Simulation summary

ZnSiO3 (zinc metasilicate) in R3c / rigid-ion Morse (force field) / second-order elastic constant C44 50.47 GPa / polycrystalline Poisson's ratio ν (Hill average) 0.326 / speed of sound (longitudinal, polycrystalline) 7.384 km s⁻¹ / isotropic aggregate VS 3.755 km s⁻¹ / ΘD (elastic) 605.6 K
ordered In0.5GaAl0.5O3 in R-3 / PET-OMat-S+D3(BJ) (machine-learned potential) / second-order elastic constant C44 67.53 GPa / polycrystalline Poisson's ratio ν (Hill average) 0.272 / speed of sound (longitudinal, polycrystalline) 7.106 km s⁻¹ / isotropic aggregate VS 3.978 km s⁻¹ / ΘD (elastic) 598.1 K
half-Heusler AsHfRh in F-43m / PBEsol / second-order elastic constant C44 73.34 GPa / polycrystalline Poisson's ratio ν (Hill average) 0.339 / speed of sound (longitudinal, polycrystalline) 4.766 km s⁻¹ / isotropic aggregate VS 2.354 km s⁻¹ / ΘD (elastic) 299.6 K
Ag3CuS2 in R-3m / LDA / second-order elastic constant C44 -5.21 GPa
ordered V2In0.5Ga0.5C in P-6m2 / MACE-MPA-0 (machine-learned potential) / second-order elastic constant C44 78.86 GPa / polycrystalline Poisson's ratio ν (Hill average) 0.284 / speed of sound (longitudinal, polycrystalline) 6.500 km s⁻¹ / isotropic aggregate VS 3.569 km s⁻¹ / ΘD (elastic) 508.2 K
Hg7S5Te2 in R3m / PBEsol / second-order elastic constant C44 11.31 GPa / polycrystalline Poisson's ratio ν (Hill average) 0.379 / speed of sound (longitudinal, polycrystalline) 3.019 km s⁻¹ / isotropic aggregate VS 1.333 km s⁻¹ / ΘD (elastic) 147.8 K
CNVZr in R3m / PET-OMat-S (machine-learned potential) / second-order elastic constant C44 145.7 GPa / polycrystalline Poisson's ratio ν (Hill average) 0.263 / speed of sound (longitudinal, polycrystalline) 8.229 km s⁻¹ / isotropic aggregate VS 4.668 km s⁻¹ / ΘD (elastic) 700.2 K
AgAl2CuTe4 in I-42m / PET-OMat-S+D3(BJ) (machine-learned potential) / second-order elastic constant C44 22.38 GPa / polycrystalline Poisson's ratio ν (Hill average) 0.357 / speed of sound (longitudinal, polycrystalline) 3.750 km s⁻¹ / isotropic aggregate VS 1.767 km s⁻¹ / ΘD (elastic) 194.1 K
Cs2ThBr6 in P-3m1 / PBEsol / second-order elastic constant C44 3.26 GPa / frequency of the highest optical mode at Γ in the computed cell 186.2 cm⁻¹ / polycrystalline Poisson's ratio ν (Hill average) 0.305 / speed of sound (longitudinal, polycrystalline) 1.975 km s⁻¹ / isotropic aggregate VS 1.046 km s⁻¹ / ΘD (elastic) 103.8 K
BiF6K2 in P-3m1 / PBEsol / second-order elastic constant C44 10.33 GPa / frequency of the highest optical mode at Γ in the computed cell 469.4 cm⁻¹ / polycrystalline Poisson's ratio ν (Hill average) 0.308 / speed of sound (longitudinal, polycrystalline) 2.981 km s⁻¹ / isotropic aggregate VS 1.569 km s⁻¹ / ΘD (elastic) 204.7 K
ordered Cd0.5Hg0.5Se0.75Te0.25 in P3m1 / PBEsol / second-order elastic constant C44 11.72 GPa / polycrystalline Poisson's ratio ν (Hill average) 0.370 / speed of sound (longitudinal, polycrystalline) 3.108 km s⁻¹ / isotropic aggregate VS 1.412 km s⁻¹ / ΘD (elastic) 152.7 K
CaIr2Zr in P4/mmm / SevenNet-l3i5 (machine-learned potential) / second-order elastic constant C44 28.96 GPa / polycrystalline Poisson's ratio ν (Hill average) 0.330 / speed of sound (longitudinal, polycrystalline) 3.673 km s⁻¹ / isotropic aggregate VS 1.851 km s⁻¹ / ΘD (elastic) 228.9 K
As2CsK2MgRb in R3m / MACE-MPA-0 (machine-learned potential) / second-order elastic constant C44 5.30 GPa / polycrystalline Poisson's ratio ν (Hill average) 0.317 / speed of sound (longitudinal, polycrystalline) 2.782 km s⁻¹ / isotropic aggregate VS 1.441 km s⁻¹ / ΘD (elastic) 135.8 K
BeCsSb in P-6m2 / PET-OMAD-S (machine-learned potential) / second-order elastic constant C44 13.90 GPa / polycrystalline Poisson's ratio ν (Hill average) 0.206 / speed of sound (longitudinal, polycrystalline) 3.521 km s⁻¹ / isotropic aggregate VS 2.143 km s⁻¹ / ΘD (elastic) 225.1 K
ordered KNa0.5Li0.5Te in P-4m2 / PET-OMat-S (machine-learned potential) / second-order elastic constant C44 9.70 GPa / polycrystalline Poisson's ratio ν (Hill average) 0.261 / speed of sound (longitudinal, polycrystalline) 3.233 km s⁻¹ / isotropic aggregate VS 1.838 km s⁻¹ / ΘD (elastic) 189.0 K
InO2SY in P4mm / SevenNet-l3i5+D3(BJ) (machine-learned potential) / second-order elastic constant C44 10.30 GPa / polycrystalline Poisson's ratio ν (Hill average) 0.358 / speed of sound (longitudinal, polycrystalline) 4.846 km s⁻¹ / isotropic aggregate VS 2.280 km s⁻¹ / ΘD (elastic) 293.2 K
ordered Ta1.5Nb0.5Mo in P4/mmm / PET-OMat-S (machine-learned potential) / second-order elastic constant C44 36.78 GPa / polycrystalline Poisson's ratio ν (Hill average) 0.393 / speed of sound (longitudinal, polycrystalline) 4.500 km s⁻¹ / isotropic aggregate VS 1.889 km s⁻¹ / ΘD (elastic) 245.9 K
MoRh2Zn in I4/mmm / PET-OMAD-S (machine-learned potential) / second-order elastic constant C44 109.4 GPa / polycrystalline Poisson's ratio ν (Hill average) 0.326 / speed of sound (longitudinal, polycrystalline) 5.717 km s⁻¹ / isotropic aggregate VS 2.905 km s⁻¹ / ΘD (elastic) 404.2 K
ScTiFe4 in F-43m / PBEsol (remark: doubtful) / second-order elastic constant C44 94.13 GPa / maximum local spin moment 1.676 Bohr magnetons / polycrystalline Poisson's ratio ν (Hill average) 0.289 / speed of sound (longitudinal, polycrystalline) 6.228 km s⁻¹ / isotropic aggregate VS 3.394 km s⁻¹ / ΘD (elastic) 481.4 K
Lu2Ni2Te in P-6m2 / PET-OMat-S (machine-learned potential) / second-order elastic constant C44 36.28 GPa / polycrystalline Poisson's ratio ν (Hill average) 0.348 / speed of sound (longitudinal, polycrystalline) 3.633 km s⁻¹ / isotropic aggregate VS 1.755 km s⁻¹ / ΘD (elastic) 212.2 K
F3NSr3 in Pm-3m / LDA / second-order elastic constant C44 34.05 GPa / polycrystalline Poisson's ratio ν (Hill average) 0.244 / speed of sound (longitudinal, polycrystalline) 5.546 km s⁻¹ / isotropic aggregate VS 3.226 km s⁻¹ / ΘD (elastic) 404.6 K
AuIn3P2Te2 in P-4m2 / LDA / second-order elastic constant C44 29.13 GPa / polycrystalline Poisson's ratio ν (Hill average) 0.345 / speed of sound (longitudinal, polycrystalline) 3.784 km s⁻¹ / isotropic aggregate VS 1.839 km s⁻¹ / ΘD (elastic) 202.2 K
ScTiCu4GaAl in P4/mmm / PET-OMAD-S (machine-learned potential) / second-order elastic constant C44 70.80 GPa / polycrystalline Poisson's ratio ν (Hill average) 0.336 / speed of sound (longitudinal, polycrystalline) 5.110 km s⁻¹ / isotropic aggregate VS 2.539 km s⁻¹ / ΘD (elastic) 354.4 K
Mo2GaC in R3m / PET-OMAD-S (machine-learned potential) / second-order elastic constant C44 130.6 GPa / polycrystalline Poisson's ratio ν (Hill average) 0.292 / speed of sound (longitudinal, polycrystalline) 5.784 km s⁻¹ / isotropic aggregate VS 3.133 km s⁻¹ / ΘD (elastic) 443.8 K